DFT results

According to r2SCAN+rVV10, ZrTeS in C2/m, no. 12 has an ε″ (interband, 3 eV) of 5.2 and an ε″ (interband, 5 eV) of 11.
At the r2SCAN shifted to the HSE06 gap level, Ba₂TiVS₆ in P3̄m1, no. 164 shows a calculated excess of the optical onset over the energy gap of 0.13 eV, a lowest photon energy with direct absorption coefficient α_dir ≥ 10 μm⁻¹ of 1.53 eV, an optical absorption coefficient for vertical transitions at a wavelength of 589 nm of 26 per μm and a theoretical maximum power conversion efficiency of a 0.5 μm thick solar cell from direct absorption of 28.2 %.
According to r2SCAN, ZrIrPdZn in F-43m has a Fermi-level DOS projected onto Zr 4d orbitals (per eV per Zr atom) of 0.65, a Fermi-level DOS projected onto Ir 5d orbitals (per eV per Ir atom) of 0.49, a Fermi-level DOS projected onto Pd 4d orbitals (per eV per Pd atom) of 0.33 and a Fermi-level DOS projected onto Zn 3d orbitals (per eV per Zn atom) of 0.009.
According to HSE06, Ba₃OsO₆ in P1̄, no. 2 has a calculated minimum direct energy gap of 1.06 eV.
According to r2SCAN, SrAuAs in P63/mmc has a C11 of 146 GPa, a C12 of 63.2 GPa, a C13 of 26.1 GPa, a C33 of 83.1 GPa and a C44 of 28.4 GPa.
According to r2SCAN+U, La₄NiCo₃O₁₂ in P1̄, no. 2 has a shortest Co–O bond length of 1.88 Å, a shortest Ni–O bond length of 2.00 Å and a shortest La–O bond length of 2.39 Å.
At the r2SCAN level, Fe₂NiAu in P4/mmm, no. 123 shows a formation energy of 0.00 eV/atom.
According to r2SCAN, RhTi₃Se₆ in R3̄, no. 148 has an electric field gradient Vzz at Rh of 1.09 ×10²¹ V/m², an asymmetry parameter of the electric field gradient at Rh of 0.00, an electric field gradient Vzz at Se of 12.4 ×10²¹ V/m² and an asymmetry parameter of the electric field gradient at Se of 0.16.
At the r2SCAN level, Ba₅Nb₃O₃F₂₀ in P6₃/m, no. 176 shows an electron effective mass along c of 1.2 m_0.
At the r2SCAN+U level, CoMn₂SiO₄ in Cm, no. 8 shows a mean Co spin moment together with the spin it induces in its surroundings of 1.6 μB and a mean Mn spin moment together with the spin it induces in its surroundings of 4.7 μB.
At the r2SCAN+rVV10 level, Rb₃Ce₃MgS₈ in R3̄m, no. 166 shows a formation energy of -1.89 eV/atom.
At the r2SCAN level, Mg₂Ag₆Ga in P4₂/mnm, no. 136 shows an ε″ (interband, 3 eV) of 7.7 and an ε″ (interband, 5 eV) of 3.2.
At the HSE06 level, Bi₂IrO₆ in P4₂/mnm, no. 136 shows a calculated band gap of 0.00 eV.
At the r2SCAN+U level, FeGe₂O₄ in P4₁22, no. 91 shows a mean Fe spin moment together with the spin it induces in its surroundings of 4 μB.
At the r2SCAN level, TiFe₂Ni in P4/mmm, no. 123 shows an ωp of 4.25 eV, an rms Fermi velocity ⟨v_F²⟩^(1/2) of 3.23 ×10⁵ m/s, a figure of merit ρ0λ of 10.3 ×10⁻¹⁶ Ω m², a minimum plasma frequency of 4.16 eV, a plasma frequency along the direction where it is highest of 4.29 eV and a resistivity–mean free path product along the best axis of 10.3 ×10⁻¹⁶ Ω m².
At the r2SCAN+rVV10 level, PaSeSBr in P3m1, no. 156 shows an electric field gradient Vzz at Pa of 21.8 ×10²¹ V/m², an asymmetry parameter of the electric field gradient at Pa of 0.00, an electric field gradient Vzz at Se of 4.25 ×10²¹ V/m², an asymmetry parameter of the electric field gradient at Se of 0.00, an electric field gradient Vzz at S of -0.91 ×10²¹ V/m² and an asymmetry parameter of the electric field gradient at S of 0.00.
According to r2SCAN, HfTi₂Ga in Cmcm, no. 63 has a distance between nearest titanium atoms of 2.72 Å, a shortest Ti–Ga bond length of 2.75 Å and a shortest Hf–Ga bond length of 2.80 Å.
According to r2SCAN+rVV10, Cs2KAuO2 in P42/mnm has a Bader volume averaged over Cs sites of 34.9 Å3, a Bader volume averaged over K sites of 21.8 Å3, a Bader volume averaged over Au sites of 33.6 Å3 and a Bader volume averaged over O sites of 16.1 Å3.
According to r2SCAN, UFeGa in P-62m has a gallium 4s occupation number per atom of 1.0, a gallium 4s band centre (filled states only, Fermi level at zero) of -6.77 eV, a gallium 4p occupation number per atom of 2.1 and a gallium 4p band centre (filled states only, Fermi level at zero) of -2.82 eV.
At the r2SCAN level, Ba₂Al₃ in Immm, no. 71 shows a Fermi-level DOS projected onto Ba 5d orbitals (per eV per Ba atom) of 0.70 and a Fermi-level DOS projected onto Al 3p orbitals (per eV per Al atom) of 0.40.
At the r2SCAN level, Ca6ZrS8 in Fm-3m shows a zirconium 4d occupation number per atom of 2.5, a sulfur 3p occupation number per atom of 5.3 and an occupied S 3p band center relative to the valence band maximum of -1.54 eV.
At the r2SCAN level, Ti₂Fe₂Rh₂InGa in P4̄m2, no. 115 shows an ε″ (interband, 0.5 eV) of 58, an ε″ (interband, 0.75 eV) of 42, an ε″ (interband, 1 eV) of 36, an ε″ (interband, 1.25 eV) of 30, an ε″ (interband, 1.5 eV) of 23 and an ε″ (interband, 2 eV) of 18.
At the r2SCAN level, CsRb2SiF7 in P4/mbm shows an effective mass of holes in the c direction of 0.69 m_0.
According to r2SCAN, Na2SrMg(PO4)2 in C2/c has a Bader volume averaged over Na sites of 8.0 Å3, a Bader volume averaged over Sr sites of 16.4 Å3, a Bader volume averaged over Mg sites of 4.5 Å3, a Bader volume averaged over P sites of 2.7 Å3 and a Bader volume averaged over O sites of 14.9 Å3.
According to r2SCAN, TiNbGe₂As₂ in P4mm, no. 99 has a CIELAB lightness of 76, a CIE 1976 a* coordinate of 1, a b* value of -4 and a CIELAB chroma C* of 4.
At the r2SCAN level, Na₂ZrSiO₅ in P2₁/c, no. 14 shows a Bader volume averaged over Na sites of 8.7 Å3, a Bader volume averaged over Zr sites of 10.1 Å3, a Bader volume averaged over Si sites of 2.8 Å3 and a Bader volume averaged over O sites of 16.5 Å3.
At the r2SCAN+rVV10 shifted to the HSE06 gap level, KLiPbSe₂ in C2/m, no. 12 shows a calculated excess of the optical onset over the energy gap of 0.23 eV, a lowest photon energy with direct absorption coefficient α_dir ≥ 10 μm⁻¹ of 2.99 eV, an optical absorption coefficient for vertical transitions at a wavelength of 589 nm of 0.00 per μm and a theoretical maximum power conversion efficiency of a 0.5 μm thick solar cell from direct absorption of 15.2 %.
According to r2SCAN, Eu2Be2GeO7 in P-421m has a mean atomic volume of 11.3 A^3/atom.
According to r2SCAN, FePt₂ in Immm, no. 71 has a Bader volume averaged over Fe sites of 9.8 Å3 and a Bader volume averaged over Pt sites of 16.8 Å3.
According to r2SCAN, Ca₂NiH₄ in C2/c, no. 15 has an energy offset between the first and second valence bands of 0.00 eV.
According to r2SCAN, Pd₆AuGe in P4/mmm, no. 123 has a CIELAB lightness of 81, a CIE 1976 a* coordinate of 1, a b* value of 3 and a CIELAB chroma C* of 3.
At the r2SCAN level, ZrPd5 in C2/m shows a C44 of 92.4 GPa, a C55 of 62.7 GPa, a C66 of 87.0 GPa, a C15 of 21.4 GPa, a C25 of 1.3 GPa and a C35 of -25.7 GPa.